{"formula": "rhombohedral PaHSeI", "sg": "R3m", "xc": "r2SCAN+rVV10", "mean imaginary dielectric constant ε₂ due to interband transitions at wavelengths of 800 to 2500 nm": 2.2}